{"formula": "Fe3Co2", "sg": "P4/mmm", "case": "(110) surface, 7.9 Å film", "xc": "MEAM (force field)", "E_surf [J/m^2]": 2.40}
{"formula": "Ta2Ni3Ge", "sg": "P63/mmc", "case": "(10-10) surface, 8.4 Å film", "xc": "HSE12", "remark": "doubtful: it includes the strain energy of another functional's geometry", "E_surf [J/m^2]": 2.63}
{"formula": "Ag3Al5 intermetallic", "sg": "P4/mmm", "case": "(110) surface, thickness t = 6.1 Å", "xc": "r²SCAN", "E_surf [J/m^2]": 1.04}
{"formula": "SrGeF6", "sg": "Fm-3m", "case": "(110) surface, 5.9 Å film", "xc": "PET-MAD-S 1.6 (machine-learned potential)", "E_surf [J/m^2]": 0.54}
{"formula": "barium erbium nickel oxide BaEr2NiO5", "sg": "Immm", "case": "(100) surface, thickness t = 5.5 Å", "xc": "PBEsol", "remark": "doubtful", "E_surf [J/m^2]": 1.35}
{"formula": "Sr2Ca2Zn3", "sg": "R-3m", "case": "(10-11) surface, 8.9 Å film", "xc": "HSE12", "remark": "doubtful: it includes the strain energy of another functional's geometry", "E_surf [J/m^2]": 0.59}
{"formula": "hafnium zirconium titanium nitride HfZr2Ti2N5", "sg": "I4mm", "case": "(110) surface, thickness t = 4.4 Å", "xc": "PBEsol", "E_surf [J/m^2]": 1.57}
{"formula": "Ba2Pb intermetallic", "sg": "Pnma", "case": "(001) surface, thickness t = 5.3 Å", "xc": "rev-vdW-DF2", "remark": "doubtful: it includes the strain energy of another functional's geometry", "E_surf [J/m^2]": 0.52}
{"formula": "TiRu3Al2 intermetallic", "sg": "Cmmm", "case": "(010) surface, thickness t = 6.3 Å", "xc": "LDA", "remark": "doubtful: it includes the strain energy of another functional's geometry", "E_surf [J/m^2]": 2.56}
{"formula": "YNi2Zn", "sg": "Pmma", "case": "(001) surface, 6.5 Å film", "xc": "PET-OMat-S (machine-learned potential)", "E_surf [J/m^2]": 0.80}
{"formula": "strontium iridium cobalt boride SrIrCoB2", "sg": "I-4m2", "case": "(100) surface, thickness t = 3.7 Å", "xc": "HSE06", "remark": "doubtful: it includes the strain energy of another functional's geometry", "E_surf [J/m^2]": 1.92}
{"formula": "Ba2Au2Sn", "sg": "Immm", "case": "(010) surface, 12.8 Å film", "xc": "PET-OMat-S (machine-learned potential)", "E_surf [J/m^2]": 0.35}
{"formula": "MgHf2Ni4Al intermetallic", "sg": "P-3m1", "case": "(11-20) surface, thickness t = 10.3 Å", "xc": "HSEsol", "remark": "doubtful: it includes the strain energy of another functional's geometry", "E_surf [J/m^2]": 2.05}
{"formula": "ScHfTi2Sb2", "sg": "I4mm", "case": "(100) surface, 7.9 Å film", "xc": "HSE06", "remark": "doubtful: it includes the strain energy of another functional's geometry", "E_surf [J/m^2]": 1.71}
{"formula": "monoclinic LaTaO4 (001)", "case": "thickness t = 7.6 Å", "xc": "MACE-MPA-0 (machine-learned potential)", "E_surf [J/m^2]": 0.87}
{"formula": "thallium indium iodide Tl4InI5", "sg": "Immm", "case": "(010) surface, thickness t = 13.7 Å", "xc": "r2SCAN+rVV10", "E_surf [J/m^2]": 0.16}